Calculated properties

SevenNet-l3i5 (machine-learned potential) predicts that a neutral Zn interstitial in LiZnSb (space group Cmc2₁) (24-atom cell, from the pure elements) has a defect formation energy of 1.15 eV.

PBE gives a neutral Ag vacancy defect (next to 8 Ag and 4 Sb) in Ag₉InSnSb (space group P4mm) (24-atom cell, from the pure elements) (remark: doubtful) a defect formation energy of 0.55 eV.

PBEsol predicts that a neutral Ga vacancy defect in GaBBi₂ (space group P3m1) (36-atom cell, from the pure elements) (remark: doubtful: it includes the strain energy of another functional's geometry) has a defect formation energy of -0.40 eV.

revTPSS predicts that a neutral N vacancy defect (next to 4 B) in AlB₂N₂P (space group Imm2) (30-atom cell, from the pure elements) (remark: doubtful: it includes the strain energy of another functional's geometry) has a defect formation energy of 3.85 eV.

PBE predicts that a neutral Si-on-C antisite (next to 1 Si and 3 W) in WSiC₂ (space group P3m1) (32-atom cell, from the pure elements) has a defect formation energy of 1.49 eV.

PET-OMAD-S+D3(BJ) (machine-learned potential) gives a neutral Cd vacancy defect in MgCdGe₂As₄ (space group I4̄) (32-atom cell, from the pure elements) a defect formation energy of 1.48 eV.

SevenNet-0 (machine-learned potential) gives neutral Li in an interstitial position in zinc-blende GeC (32-atom cell, C-rich) a defect formation energy of 0.32 eV.

MACE-MPA-0 (machine-learned potential) predicts that a neutral Al interstitial in wurtzite AlAs (36-atom cell, Al-rich) has a defect formation energy of 1.69 eV.